Compound & Symmetry & System & Functional & Remark & Formation enthalpy [eV] \\
\hline
6H-Ba$_3$O$_9$Sb$_2$Zn & - & neutral vacancy on the O sublattice, site 12k at 0.17 0.34 0.58, O-rich & r²SCAN & - & 3.32 \\
BGa$_7$N$_8$ & Cm & neutral vacancy on the N sublattice, site 4b at 0.08 0.28 0.53, N-rich & r²SCAN & - & 3.05 \\
N$_5$ScZr$_4$ & I4/m & neutral vacancy on the N sublattice, site 8h at 0.1 0.7 0, N-rich & r²SCAN & - & 3.76 \\
AuMg$_2$Sr & Cmcm & neutral vacancy on the Sr sublattice, Sr-rich & r²SCAN & - & 2.26 \\
B$_2$Hg$_3$O$_6$ & R$\bar{3}$c & neutral vacancy on the Hg sublattice, Hg-rich & r2SCAN+rVV10 & - & 3.98 \\
InAl2N3 & Cmc21 & neutral Al vacancy, Al-rich & r²SCAN & - & 9.68 \\
Zn4B6O12Se & I-43m & neutral O vacancy, O-rich & r²SCAN & - & 6.14 \\
hexagonal GaInO$_3$ & P6$_3$/mmc & neutral vacancy on the Ga sublattice, Ga-rich & r²SCAN & - & 9.84 \\
InO$_4$V & Cmcm & neutral vacancy on the vanadium sublattice, V-rich & r²SCAN & - & 12.80 \\
Al$_3$Ge$_3$ILi$_4$O$_{12}$ & P$\bar{4}$3n & neutral vacancy on the O sublattice, O-rich & r²SCAN & - & 4.51 \\
CsEuS$_4$Si & P2$_1$2$_1$2$_1$ & neutral vacancy on the Si sublattice, Si-rich & r2SCAN+rVV10 & ends as S on Si's site beside a vacancy of S & 2.55 \\
In$_2$Pd$_9$Ta & P4/mmm & neutral vacancy on the Pd sublattice, site 2e at 0 0.5 0.5, Pd-rich & r²SCAN & - & 1.28 \\
MgZn2O3 & Cc & neutral Mg vacancy, Mg-rich & r²SCAN & - & 8.83 \\
pyrochlore Bi2Sn2O7 & Fd-3m & neutral O vacancy, site 8a at 0.12 0.12 0.12, O-rich & r²SCAN & Another defect let the crystal relax to a form that is 16 meV per atom lower, so the crystal is unstable at 0 K, and these numbers are for the undistorted form & 3.29 \\
La$_2$MnS$_6$Zr & P2$_1$/c & neutral vacancy on the La sublattice, La-rich & r²SCAN & - & 8.21 \\
B$_6$CrO$_{18}$Sr$_6$Y & R$\bar{3}$ & neutral vacancy on the B sublattice, B-rich & r2SCAN+U & - & 8.78 \\
Ag$_2$Cr$_2$O$_7$ & P$\bar{1}$ & neutral vacancy on the O sublattice, site 2i at 0.39 0.44 0.67, O-rich & r²SCAN & - & 1.95 \\
AuCsO & I4/mmm & neutral vacancy on the Cs sublattice, Cs-rich & r2SCAN+rVV10 & - & 3.51 \\
ordered In$_{0.875}$Al$_{0.125}$As & F$\bar{4}$3m & neutral vacancy on the Al sublattice, Al-rich & r2SCAN+rVV10 & - & 4.09 \\
Ba$_3$O$_{12}$SrTi$_4$ & I4mm & neutral vacancy on the Ba sublattice, site 2a at 0 0 0, Ba-rich & r²SCAN & - & 9.27 \\
Ag$_2$B$_2$S$_3$Se & C2 & neutral vacancy on the S sublattice, site 4c at 0.26 0.22 0.35, S-rich & r²SCAN & ends as Ag on S's site beside a vacancy of Ag & 2.38 \\
In$_2$Se$_2$Te & I4$_1$md & neutral vacancy on the Se sublattice, Se-rich & r2SCAN+rVV10 & - & 1.92 \\
Bi2Ru2O7 & Fd-3m & neutral Bi vacancy, Bi-rich & r²SCAN & Another defect let the crystal relax to a form that is 3 meV per atom lower, so the crystal may be unstable, though in a metal so small a gain may come from the sampling of k-points & 0.96 \\
Co3O4 & Fd-3m & neutral Co vacancy, site 8a at 0.12 0.12 0.12, Co-rich & r2SCAN+U & - & 4.99 \\